Sb2Te3, recoiling Te atom, tetradymite structure, bonded to 3 Sb, 140-atom cell at 0 K, at r2SCAN+rVV10's lattice, kicked about 3° off [11-20], 42° from pointing at a bonded neighbour, on a line that passes 0.2 Å from the Te atom 4.3 Å ahead by r²SCAN molecular dynamics → maximum PKA displacement at a recoil energy of 14.3 eV 4.35 Å
La2Si2O7 (amorphous), reaction Si-O + H2 → Si-H + H-O of one molecule with one Si-O bond, initial state, molecule next to a typical 1.61 Å bond, attacked Si [4 O], leaving O [1 Si, 2 La, 100° and 143° to the bond] by r²SCAN+rVV10 (remark: a learned potential made the glass) → r(Si_attacked–O_leaving) 1.61 Å, d(Si–H) between the attacked atom and the attacking atom from the molecule 2.62 Å, distance of the transferred hydrogen from the incoming molecule's attacking hydrogen 0.75 Å, O(leaving)–H(transferred) distance 2.23 Å
amorphous InZnO_x (In/Zn = 1/2), O atom (bonded to 2 In and 2 Zn at 1.92 to 2.40 Å), quenched sample no. 7, free of defects by HSE06 on r²SCAN geometries (remark: such values missed their lab check; a learned potential made the glass; the sign means little, as η is near 1) → nuclear quadrupole coupling constant C_Q of ¹⁷O 2.95 MHz
amorphous InGaO_x (In/Ga = 2/1), In atom (bonded to 6 O at 2.04 to 2.25 Å), quenched sample no. 5, free of defects by DFT-r2SCAN (remark: such values missed their lab check, which had only other elements; a learned potential made the glass) → ¹¹⁵In nuclear quadrupole coupling constant (C_Q) 200 MHz, electric field gradient asymmetry parameter 0.88
bare C54-TiSi2(001), I atom (bonded to Ti, and to Ti of the surface; one of 4 alike) of intact adsorbed TiI4, coverage 0.64 per nm² by r²SCAN ΔSCF on r²SCAN+rVV10 geometries (remark: its lab check passed, but had no case like this; the thin slab distorts; the surface is metastable, as it has a lower form; partly dissociated, with a bond stretched by over 18%) → BE(I 3d5/2) relative to the Fermi edge with single-line experimental calibration 619.56 eV
adsorbed Pt 2-mer on O-modified W(110) (2×1 adlayer, θ = 1/2, threefold-coordinated sites), putative global minimum, unreacted with the surface by DFT-PBEsol (remark: the same calculation in r2SCAN+rVV10 missed its lab check; rests on an intact structure that is metastable against reacting with the surface) → average adatom–adatom binding energy per atom of the cluster, isolated-adatom reference (positive = attractive) 0.08 eV, detachment energy of one atom to an isolated adatom 0.16 eV, formation energy per atom with respect to bulk metal 0.31 eV
amorphous 3:2:1 indium-gallium-zinc oxide, In atom (bonded to 5 O; 3.48 Å from the defect) at an O vacancy holding one H (charge -1; as H on metal; the missing O was bonded to 3 In; nearest metals In at 1.9 Å, In at 2.0 Å, In at 2.4 Å, In at 3.0 Å and Ga at 3.5 Å) by LAK on r²SCAN geometries (remark: such values missed their lab check, which had only other elements; a learned potential made the glass; metals trap two of the electrons, and in HSE06 such forms are almost never as stable as charge +1) → ¹¹⁵In nuclear quadrupole coupling constant (C_Q) -99 MHz
the aqueous cleavage of the Si-N bond of Si(NH2)2(OH)-NHSiH3 (a cluster model of silicon nitride) by water (helped by HF), 3 further explicit waters, etchant at 1 mol/L, associative path by ωB97M-V/C-PCM//B3LYP-D4 (remark: this method missed its lab check; the change with temperature is unreliable; probably overstates the barrier, as another protonated group would leave first; ωB97M-V's Si-N barriers are far below those from measured etch rates) → lg(k/s⁻¹) per bond from Eyring theory at 80 °C and c(etchant) = 1 mol/L 2.0
Ru(10-10) with 1.1×10¹⁴ cm⁻² F adsorbed on the terrace, etch step *RuO2F + *F → RuO2F2(g) (the Ru is an adatom, and takes F from the terrace), 0.92 nm² slab cell by rev-vdW-DF2//r²SCAN+rVV10 (remark: not checked against measurements; its electronic state is in doubt; r2SCAN+rVV10's magnetism here may be an artefact) → E_des of the gaseous product 5.49 eV, negative of the adsorption energy of the gaseous product in its most stable adsorbed form found 6.41 eV
N_O with added H near the a-SiO2/a-InGaZnO4 interface, distance from interface 1 into the amorphous InGaZnO4: 6.5 Å by DFT-r2SCAN (remark: one site in one model; the passivant doesn't stay bonded at the defect; this method missed its lab check) → bond length O-H (q = +6) 0.985 Å, oxygen–hydrogen harmonic stretching wavenumber, charge state +6 3295 1/cm, anharmonic O-H stretch wavenumber, charge state +6 2970 1/cm, O-D stretch frequency in the harmonic approximation, charge state +6 2399 1/cm, anharmonic O-D stretch wavenumber at charge state +6 2229 1/cm
intermediate in the aqueous cleavage of the Si-O bond of SiF3-OPO(OH)2 (a cluster model of phosphosilicate glass) by H3PO4, 3 further explicit waters, etchant at 1 mol/L, associative path; at this point: adduct by B3LYP-D4/C-PCM → Si-O bond distance (bond to the leaving group) 1.764 Å
bixbyite In2O3 in Ia-3, Hf on In's site next to interstitial O, charge -1, C1 symmetry, local vibrational mode: the 4th highest of 5, mostly of atoms other than the defect's O by DFT-r2SCAN (remark: its lab check passed, but had no case like this; may lie within the host's longitudinal optical band) → harmonic frequency ω 652 1/cm, harmonic wavenumber after ¹⁶O → ¹⁸O isotopic substitution of the defect's oxygen 649 1/cm
freestanding Hf0.5Zr0.5O2 membrane with (101) faces and 8 cation layers, derived from the polar oIII polymorph (Pca2_1), c as the polar axis, Hf layers alternating with Zr layers, each surface carrying 3 adsorbed NH3 per 37 Å² by one-shot HSE06 on r²SCAN+rVV10 orbitals and geometries (remark: this method missed its lab check; it may have no barrier to the lower form; some molecules are loosely bound and turn easily; sensitive to the arrangement of H; only metastable; the k-mesh can miss a band edge) → E_vac − E_VBM(bulk) at the positive polar surface 5.13 eV, depth of the bulk valence band maximum below the vacuum level of the negative polar face 6.22 eV
initially clean anatase TiO2(001) after substitution of 3.1 O atoms per nm², each by 2 Cl, 1.28 nm² slab cell by r²SCAN+rVV10 (remark: a rebuilt layer, which a real surface needn't reach; the starting surface has a lower form) → mean net atomic charge (Bader) before modification, surface Ti that gains 1 added Cl neighbours 2.31 e, final-state mean Bader charge of surface titanium bonded to 1 added Cl 2.30 e, avg. Ti-O back bond length, surface before modification, intact bonds, surface Ti with 1 added Cl 1.928 Å, mean bond distance from surface Ti carrying 1 added Cl to its back-bonded O neighbors, intact bonds, after modification 1.916 Å
a single Zn adatom at an A step (with a square microfacet) of Re(0001) by transition-state theory on RPBE with r²SCAN+rVV10's prefactor (remark: the same calculation in r2SCAN+rVV10 missed its lab check on barriers) → intralayer hop rate per path on the terrace, 25 °C 5.1e+10 s⁻¹
homogeneous gas-phase protolytic reaction between NbCl4F and HF producing NbCl3F2 and HCl by transition-state theory with Eckart tunneling on CCSD(T)//ωB97X-D3(BJ) (remark: the same calculation in ωB97M-V missed its lab check on rates; its basis overbinds saddles with such heavy atoms, so the barrier is probably too low) → log₁₀ of the rate coefficient in cm³ molecule⁻¹ s⁻¹ at 100 °C in the high-pressure limit -14.2, log₁₀ of the rate coefficient in cm³ molecule⁻¹ s⁻¹ at 200 °C in the high-pressure limit -13.9, log₁₀ of the rate coefficient in cm³ molecule⁻¹ s⁻¹ at 300 °C in the high-pressure limit -13.6, log₁₀ of the rate coefficient in cm³ molecule⁻¹ s⁻¹ at 400 °C in the high-pressure limit -13.5